DFT results

Calculations on Fe₂Co₃Al in P-3m1 with r2SCAN meta-GGA yield an atomic volume of 11.4 Å³/atom.
Calculations on Ge2TeSe in Pm with r2SCAN+rVV10 yield a magnetic moment per atom of 0.00 μ_B/atom.
With DFT (PBEsol), we obtain for the (110) surface of CaAu2Cd5 in Immm a surface energy γ of 0.74 J/m².
Calculations on NaMn₇O₁₂ in Im-3 with r2SCAN meta-GGA yield a mass per unit volume of 5.13 g/cm^3, an E_hull (compound itself excluded from the hull) of 8 meV per atom, a cohesive energy E_c of 4.96 eV atom⁻¹ and a total density of states (TDOS) at E_F of 0.20 per eV per atom.
With r2SCAN meta-GGA, we obtain for YAg₄Al₂ in I4/mmm a bulk modulus K of 102 GPa.
With r2SCAN meta-GGA, we obtain for the La₂Mn₃Cu₉As₇ (21-31) surface in P-6 a surface energy γ of 0.88 J/m².
Calculations on Th8C7 in Fm-3m with r2SCAN meta-GGA yield an atomic volume of 20.4 Å³/atom.
With r2SCAN with spin-orbit coupling in second variation, we obtain for FeCo₈ in I4/mmm an orbital moment m_L of the most magnetic atom calculated with r²SCAN of 0.051 Bohr magnetons.
Calculations on MgBe₂Se₃ in Cc with r2SCAN meta-GGA yield an atomic volume of 19.9 Å³/atom.
Calculations on Hf2Co in Fd-3m with r2SCAN meta-GGA yield a mass per unit volume of 12.91 g/cm^3, an E_hull (compound itself excluded from the hull) of 85 meV per atom, a cohesive energy E_c of 6.01 eV atom⁻¹ and a total density of states (TDOS) at E_F of 0.80 per eV per atom.
With r2SCAN meta-GGA, we obtain for NaCr2S4 in P2/m a G-modulus of 25 GPa and a Young's modulus E of 63 GPa.
With PBEsol+DMFT at 600 K with a fixed double counting, we obtain for LiFe2F6 in P42nm (double counting: fixed, bands: pbesol, kelvin: 600) a spectral weight on magnetic ions normalised to the total at the poorer edge of the DMFT energy gap, assigned 0 if there is no gap or a broad band sets it of 0.00 %.